Cu2AuGa in Pmmn by r2SCAN -> mean Bader basin volume (Cu) 11.7 Å³, mean Bader basin volume (Au) 19.3 Å³, mean Bader basin volume (Ga) 12.5 Å³
silver tantalum sulfide (AgTaS3) in Pnma by r2SCAN -> mean Bader basin volume (Ag) 20.6 Å³, mean Bader basin volume (Ta) 12.1 Å³, mean Bader basin volume (S) 26.3 Å³
InAlSe2 in Cm by r²SCAN+rVV10 -> mean Bader basin volume (In) 27.5 Å³, mean Bader basin volume (Al) 6.3 Å³, mean Bader basin volume (Se) 36.1 Å³
silver rhodium fluoride (AgRhF7) in Pnma by r2SCAN -> mean Bader basin volume (Ag) 14.7 Å³, mean Bader basin volume (Rh) 9.6 Å³, mean Bader basin volume (F) 15.0 Å³
rubidium thallium copper chloride (RbTl2CuCl5) in I422 by r²SCAN+U+rVV10 -> mean Bader basin volume (Rb) 27.6 Å³, mean Bader basin volume (Tl) 28.3 Å³, mean Bader basin volume (Cu) 13.0 Å³, mean Bader basin volume (Cl) 30.1 Å³
Nb6SI9 in P-1 by r²SCAN+rVV10 -> mean Bader basin volume (Nb) 15.7 Å³, mean Bader basin volume (S) 19.1 Å³, mean Bader basin volume (I) 43.4 Å³
intermetallic CaRhSn in P-62m by r2SCAN -> mean Bader basin volume (Ca) 13.5 Å³, mean Bader basin volume (Rh) 26.3 Å³, mean Bader basin volume (Sn) 24.5 Å³
intermetallic AgAu5Zn in P4/mmm by r2SCAN -> mean Bader basin volume (Ag) 15.2 Å³, mean Bader basin volume (Au) 19.7 Å³, mean Bader basin volume (Zn) 11.0 Å³
scandium tin selenide (Sc6SnSe3) in P2_1/m by r2SCAN -> mean Bader basin volume (Sc) 15.5 Å³, mean Bader basin volume (Sn) 38.1 Å³, mean Bader basin volume (Se) 31.3 Å³
ZnCu2SI2 in Cmc2_1 by r²SCAN+rVV10 -> mean Bader basin volume (Cu) 15.7 Å³, mean Bader basin volume (Zn) 14.5 Å³, mean Bader basin volume (S) 25.2 Å³, mean Bader basin volume (I) 37.0 Å³
C6H4O2NCl (nitrochlorobenzene) in P-1 by r²SCAN+rVV10 -> mean Bader basin volume (C) 8.6 Å³, mean Bader basin volume (H) 5.0 Å³, mean Bader basin volume (O) 16.8 Å³, mean Bader basin volume (N) 13.8 Å³, mean Bader basin volume (Cl) 28.9 Å³
ZnN2H4Te in P21 by r²SCAN+rVV10 -> mean Bader basin volume (Zn) 15.5 Å³, mean Bader basin volume (N) 14.4 Å³, mean Bader basin volume (H) 4.0 Å³, mean Bader basin volume (Te) 42.1 Å³
vanadium palladium carbide (V2PdC) in R-3m by r2SCAN -> mean Bader basin volume (V) 9.1 Å³, mean Bader basin volume (Pd) 18.7 Å³, mean Bader basin volume (C) 10.2 Å³
LaTl5Po4 in C2/m by r²SCAN+rVV10 -> mean Bader basin volume (La) 24.8 Å³, mean Bader basin volume (Tl) 34.8 Å³, mean Bader basin volume (Po) 47.1 Å³
uranium germanide (U5Ge4) in P6_3/mcm by r2SCAN -> mean Bader basin volume (U) 22.7 Å³, mean Bader basin volume (Ge) 23.6 Å³
Ru2AuAl3 in Cmmm by r2SCAN -> mean Bader basin volume (Ru) 22.5 Å³, mean Bader basin volume (Au) 22.5 Å³, mean Bader basin volume (Al) 5.2 Å³
Sc2NiB4O10 in P2_1/c by r²SCAN+U -> mean Bader basin volume (Ni) 8.5 Å³, mean Bader basin volume (Sc) 8.5 Å³, mean Bader basin volume (B) 1.2 Å³, mean Bader basin volume (O) 11.1 Å³
gadolinium copper germanide (GdCuGe) in P6_3/mmc by r2SCAN -> mean Bader basin volume (Gd) 17.8 Å³, mean Bader basin volume (Cu) 16.8 Å³, mean Bader basin volume (Ge) 24.2 Å³
intermetallic Zr3NiPd2Zn3 in P-62m by r2SCAN -> mean Bader basin volume (Zr) 14.4 Å³, mean Bader basin volume (Ni) 15.7 Å³, mean Bader basin volume (Pd) 22.2 Å³, mean Bader basin volume (Zn) 15.6 Å³
intermetallic Rh2Pt3 in I4/mmm by r2SCAN -> mean Bader basin volume (Rh) 13.4 Å³, mean Bader basin volume (Pt) 15.6 Å³
intermetallic Nb6VSn in Cmmm by r2SCAN -> mean Bader basin volume (Nb) 17.7 Å³, mean Bader basin volume (V) 13.7 Å³, mean Bader basin volume (Sn) 22.5 Å³
strontium cadmium bromide (SrCd3Br8) in R-3m by r²SCAN+rVV10 -> mean Bader basin volume (Sr) 18.6 Å³, mean Bader basin volume (Cd) 17.3 Å³, mean Bader basin volume (Br) 36.8 Å³
lanthanum iron phosphide (La2Fe25P12) in Pbam by r2SCAN -> mean Bader basin volume (La) 19.8 Å³, mean Bader basin volume (Fe) 10.6 Å³, mean Bader basin volume (P) 15.3 Å³
thorium iridium silicide (ThIrSi3) in I4mm by r2SCAN -> mean Bader basin volume (Th) 21.0 Å³, mean Bader basin volume (Ir) 24.3 Å³, mean Bader basin volume (Si) 14.4 Å³